Computed values

V12Pt3As in Pmmm by DFT (r2SCAN) -> ρλ along the worst axis 22.3 ×10⁻¹⁶ Ω m²
CaGa2Al2 in I4/mmm by DFT (r2SCAN) -> ρλ along the worst axis 32.7 ×10⁻¹⁶ Ω m²
Pd7AgSe2 in I4/mmm by DFT (r2SCAN) -> ρλ along the worst axis 16.5 ×10⁻¹⁶ Ω m²
Y5Sc in P-62m by DFT (r2SCAN) -> ρλ along the worst axis 41.0 ×10⁻¹⁶ Ω m², transport spin polarization Pt -13 %
Mg15Ga in P-6m2 by DFT (r2SCAN) -> ρλ along the worst axis 14.1 ×10⁻¹⁶ Ω m²
Ti2Cu4Zn3 in P-3m1 by DFT (r2SCAN) -> ρλ along the worst axis 18.6 ×10⁻¹⁶ Ω m²
SrCa2Sn4 in C2/c by DFT (r2SCAN) -> ρλ along the worst axis 138 ×10⁻¹⁶ Ω m²
MnPtZn4 in Cmmm by DFT (r2SCAN) -> ρλ along the worst axis 18.3 ×10⁻¹⁶ Ω m²
Ba2Pd2Cu15 in R-3m by DFT (r2SCAN) -> ρλ along the worst axis 21.1 ×10⁻¹⁶ Ω m²
La2Ir2Sn in Immm by DFT (r2SCAN) -> ρλ along the worst axis 23.5 ×10⁻¹⁶ Ω m²
Fe4Ir2GaSi in P-4m2 by DFT (r2SCAN) -> ρλ along the worst axis 12.1 ×10⁻¹⁶ Ω m², transport spin polarization Pt 57 %
Sc3Co7Ni2 in R-3m by DFT (r2SCAN) -> ρλ along the worst axis 13.3 ×10⁻¹⁶ Ω m², transport spin polarization Pt 44 %
LaPd4Ga2 in P4_2/mnm by DFT (r2SCAN) -> ρλ along the worst axis 25.0 ×10⁻¹⁶ Ω m²
YbCuAs2 in P4/nmm by DFT (r2SCAN) -> ρλ along the worst axis 33.0 ×10⁻¹⁶ Ω m²
V2Rh3Ir3 in Amm2 by DFT (r2SCAN) -> ρλ along the worst axis 12.5 ×10⁻¹⁶ Ω m²
LaCo2Zn9 in I4_1/amd by DFT (r2SCAN) -> ρλ along the worst axis 45.3 ×10⁻¹⁶ Ω m²
MgPt6Zn8 in R-3 by DFT (r2SCAN) -> ρλ along the worst axis 12.9 ×10⁻¹⁶ Ω m²
Hf4TaZn3 in P4/mmm by DFT (r2SCAN) -> ρλ along the worst axis 93.1 ×10⁻¹⁶ Ω m²
MoCoIr2 in Amm2 by DFT (r2SCAN) -> ρλ along the worst axis 28.2 ×10⁻¹⁶ Ω m²
Ti3V3Pd2 in R32 by DFT (r2SCAN) -> ρλ along the worst axis 29.7 ×10⁻¹⁶ Ω m²
Sc2MgIr4Ga in P4/mmm by DFT (r2SCAN) -> ρλ along the worst axis 13.9 ×10⁻¹⁶ Ω m²
Hf3CN2 in Immm by DFT (r2SCAN) -> ρλ along the worst axis 12.0 ×10⁻¹⁶ Ω m²
MgPdZn2 in I4/mmm by DFT (r2SCAN) -> ρλ along the worst axis 17.5 ×10⁻¹⁶ Ω m²
La2MnNiSi4 in Amm2 by DFT (r2SCAN) -> ρλ along the worst axis 53.6 ×10⁻¹⁶ Ω m²